Calculated properties

Calculations on niobium tungsten selenide (NbW3Se8) [Pmm2, No. 25] with rev-vdW-DF2 yield a density of states within about 0.4 eV of the Fermi level of 0.318 states/eV per atom.
Calculations on a neutral iridium monovacancy (8-fold site) in Sc4Ir3Ag intermetallic [P4/mmm, No. 123] (32-atom cell) with r²SCAN yield a density of states within about 0.4 eV of the Fermi level of 0.527 states/eV per atom.
With GGA-PBEsol, we obtain for iridium substituting for silicon in iron silicide (FeSi2) [P4/mmm, No. 123] (1 in 16) a density of states within about 0.4 eV of the Fermi level of 0.421 states/eV per atom.
With GGA-PBEsol, we obtain for LaIr2Ga2 intermetallic [I4/mmm, No. 139] a density of states within about 0.4 eV of the Fermi level of 0.471 states/eV per atom.
With r²SCAN, we obtain for antimony substituting for chromium (6-fold site) in chromium gallium carbide (Cr3GaC2) [P6_3/mmc, No. 194] (1 in 24) a density of states within about 0.4 eV of the Fermi level of 0.458 states/eV per atom, a spin polarisation near the Fermi level of 46.42 %, a net spin moment of the cell of 43.28 μB and a largest spin moment on one atom of 2.173 μB.
With AM05, we obtain for Hf substituting for Zr in Zr2Ni2GeSb [Fdd2] (1 in 8) a density of states within about 0.4 eV of the Fermi level of 0.404 states/eV per atom.
With HSE06, we obtain for neutral carbon at an interstitial site in Ta5Mo intermetallic [P4/mmm, No. 123] (24-atom cell) a density of states within about 0.4 eV of the Fermi level of 0.773 states/eV per atom.
Calculations on Nb2W2S7Se [P1, No. 1] with r2SCAN+D3(BJ) yield a density of states within about 0.4 eV of the Fermi level of 0.457 states/eV per atom.